DFT results

formula, symmetry, case, theory, remark, result, experimental value
CuCrS2, "R3m, #160", "under biaxial strain of +3% in the (0001) plane, other dimensions fixed", PET-OMat-S (machine-learned potential), -, E_strained − E_unstrained 16.45 meV/atom; ⟨σ∥⟩ (tension positive) 5.121 GPa, -
AuBiSn2, P-3m1, -, PET-MAD-S 1.6 (machine-learned potential), -, volume 27.5 Å³/atom, -
ThCr2Si2-type PrCo2Si2, I4/mmm, -1.6% biaxial strain in the (001) plane, CHGNet 0.3.0 (machine-learned potential), -, volume 15.6 Å³/atom, -
Zr3Sn3N8, "R-3m, #166", -, LDA (VWN), -, me* 0.52 m0, -
Ni, "Fm-3m, #225", -, PBE, -, net spin moment 0.61 μB/atom, saturation moment per atom = 0.6 μB (fcc)
HgBr, "P6_3mc, #186", -, rSCAN, doubtful: it includes the strain energy of another functional's geometry, ΔEf -0.20 eV atom⁻¹, "Hg2Br2 (tetragonal, I4/mmm): formation enthalpy = -206.9 kJ/mol"
MgZnO2, "P-4m2, #115", +2.4% equibiaxial strain in (100), GLLB-SC, -, calculated band-gap energy 3.94 eV, "Mg0.5Zn0.5O (alloy): band gap = 4.5 eV (film, metastable solid solution)"
SrHfAu8Sb4, "C2/m, #12", -, PET-OMAD-S (machine-learned potential), -, volume 21.0 Å³/atom, -
GaAl2SbAs2, "P3m1, #156", -, RPBE, -, volume 26.8 Å³/atom, -
Sr3Zr2PbO9, P4/mmm, -, SevenNet-l3i5 (machine-learned potential), without LO-TO splitting, highest-frequency Γ mode without LO–TO splitting 733 cm⁻¹, -
HfZrTiGeO8, "I-4, #82", +3% equibiaxial strain in (001), PET-OMAD-S (machine-learned potential), -, E_strained − E_unstrained 25.73 meV/atom; ⟨σ∥⟩ (tension positive) 12.61 GPa, -
InAuSb2, "P3m1, #156", -, PBEsol, -, mass density 7.391 g/cm³; mean nearest-neighbour distance 2.704 Å; lattice parameter a 4.503 Å; lattice parameter c 21.31 Å; average Au-site bond length (4 nearest neighbors) 2.664 Å, -
Ba2PbSnO6, "I4/m, #87", at 6 GPa, GLLB-SC, -, calculated Eg^dir 1.652 eV, -
WS2, "P2_1/c, #14", -3% uniaxial strain parallel to [001], PBEsol, -, density of electronic states g(E) within roughly 0.4 eV on either side of the Fermi level 0.238 states/eV per atom; E_strained − E_unstrained 9.047 meV/atom; uniaxial normal stress (compression negative) -5.984 GPa, -
B2 CoAl, -, -, LDA, -, density of electronic states g(E) within roughly 0.2 eV on either side of the Fermi level 0.389 states/eV per atom, -
Lu2TaNbO8, "C2, #5", -, r²SCAN, -, volume 11.9 Å³/atom, -